We ran r2SCAN meta-GGA on a vanadium-on-Ta substitution in Br5ClCs2Ta [I4mm, No. 107] (1 in 4) (remark: doubtful: the run may have ended in a false, metastable or unconverged electronic or spin state) and found that its N(E) within ~0.4 eV of E_F is 0.314 states/eV per atom, its spin polarization around the Fermi energy is 86.63 % and its maximum site-projected spin moment is 2.167 μ_B.
When Hf substituting for Ti (site 1 of 2) in TiCo3 [C2/m] (1 in 9) is calculated with vdW-DF2, the N(E) within ~0.4 eV of E_F is 1.551 states/eV per atom, the spin polarization around the Fermi energy is -0.29 %, the total spin moment per cell is 0.175 μ_B and the maximum site-projected spin moment is 0.025 μ_B.
We ran HSE06 hybrid DFT on HfNbO8Ti2 [Pmm2, No. 25] and found that its N(E) within ~0.4 eV of E_F is 0.239 states/eV per atom.
We ran r2SCAN meta-GGA on a Cd-on-Zn substitution in CFeLa2Zn [P4/mmm, No. 123] (1 in 6) (remark: doubtful: the cells may be in different spin or electronic states, so their differences needn't come from the stated change) and found that its N(E) within ~0.4 eV of E_F is 0.695 states/eV per atom.
We ran optB86b-vdW on Si8Ti7V [Pmmm, No. 47] and found that its N(E) within ~0.4 eV of E_F is 0.635 states/eV per atom.
When an In-on-Ga substitution in GaMnRh2 [P4/mmm, No. 123] (1 in 8) is calculated with r2SCAN meta-GGA, the N(E) within ~0.4 eV of E_F is 0.476 states/eV per atom, the spin polarization around the Fermi energy is 42.58 %, the total spin moment per cell is 35.96 μ_B and the maximum site-projected spin moment is 3.983 μ_B.
When CuMgS4Sn [Imma, No. 74] is calculated with mBEEF, the N(E) within ~0.4 eV of E_F is 0.684 states/eV per atom.
We ran r2SCAN meta-GGA on an Al-on-Ga substitution in GaOY3 [Cmcm, No. 63] (1 in 6) and found that its N(E) within ~0.4 eV of E_F is 0.680 states/eV per atom.
We ran GGA-PBEsol on AgLaMg2 [F-43m, No. 216] and found that its N(E) within ~0.4 eV of E_F is 0.576 states/eV per atom.
We ran HSE12s on Ge3RhY3 [P-1, No. 2] and found that its N(E) within ~0.4 eV of E_F is 0.442 states/eV per atom.
When a Hf-on-Ta substitution (site 1 of 2) in 4Hc-Se2Ta (1 in 16) is calculated with DFT-LDA (remark: doubtful: the cells may differ in a second way, such as a distortion that only some of them made, so their differences needn't come from the stated change), the N(E) within ~0.4 eV of E_F is 0.637 states/eV per atom.
When neutral Pt on the Ir site in Al5Co2Ir2Pt [C2/m, No. 12] (30-atom cell) is calculated with rMS-RPBEl, the N(E) within ~0.4 eV of E_F is 0.353 states/eV per atom.